When ordered CdSe0.5Te0.5 (space group P3m1) ((0001) plane strained biaxially by +2.25%) is calculated with PBE+D3, the energy relative to the unstrained structure is 6.384 meV atom⁻¹ and the average in-plane stress (tensile positive) is 1.524 GPa.

We ran MACE-MPA-0+D3(BJ) (machine-learned potential) on AlInO3 (space group R3c) ((11-20) plane strained biaxially by -0.5%) and found that its energy relative to the unstrained structure is 0.487 meV atom⁻¹ and its average in-plane stress (tensile positive) is -1.530 GPa.

When ordered Hf0.5Zr0.5O2 (space group Pc) (-2.4% uniaxial strain parallel to [001]) is calculated with DFT (PBEsol), the energy relative to the unstrained structure is 6.720 meV atom⁻¹ and the σ (uniaxial, tension positive) is -7.938 GPa.

When AlAs4GaIn2 (space group Pmm2) (applied [100]–[001] shear of +1.2%) is calculated with CHGNet 0.3.0 (machine-learned potential), the energy relative to the unstrained structure is 0.091 meV atom⁻¹ and the shear stress component is 0.082 GPa.

When In3GaTe2Se2 (space group P3m1) (-4.5% uniaxial strain along [1-100], other dimensions held) is calculated with r2SCAN+rVV10, the energy relative to the unstrained structure is 14.44 meV atom⁻¹ and the σ (uniaxial, tension positive) is -3.395 GPa.

We ran DFT (PBE) on Al7PAs6 (space group Imm2) (+1% biaxial strain in the (001) plane, other dimensions held) and found that its energy relative to the unstrained structure is 2.160 meV atom⁻¹ and its average in-plane stress (tensile positive) is 1.512 GPa.

We ran PET-OMat-S (machine-learned potential) on Ni2PAs (space group Amm2) (+3% uniaxial strain along [010]) and found that its energy relative to the unstrained structure is 4.839 meV atom⁻¹ and its σ (uniaxial, tension positive) is 3.952 GPa.

When ordered Ba0.5Ca0.5F2 (space group R-3m) ((11-20) plane strained biaxially by +0.75%) is calculated with MACE-MPA-0 (machine-learned potential), the energy relative to the unstrained structure is 0.499 meV atom⁻¹ and the average in-plane stress (tensile positive) is 0.609 GPa.

When GeO6Si2 (space group C2) (-0.8% uniaxial strain parallel to [001]) is calculated with rigid-ion Morse (force field), the energy relative to the unstrained structure is 0.209 meV atom⁻¹ and the σ (uniaxial, tension positive) is -0.604 GPa.

We ran DFT (PBE) on ordered Al0.75Ga0.25Bi (space group P-43m) ((001) plane strained biaxially by +0.5%) and found that its energy relative to the unstrained structure is 0.277 meV atom⁻¹ and its average in-plane stress (tensile positive) is 0.275 GPa.

We ran DFT (LDA) on Na2HgO2 (space group I4/mmm) (+1.6% biaxial strain in the (001) plane) and found that its energy relative to the unstrained structure is 2.624 meV atom⁻¹ and its average in-plane stress (tensile positive) is 1.784 GPa.

We ran rigid-ion Morse (force field) on MgZnO2 (space group R-3m) (+2% biaxial strain in the (0001) plane) and found that its energy relative to the unstrained structure is 8.134 meV atom⁻¹ and its average in-plane stress (tensile positive) is 6.785 GPa.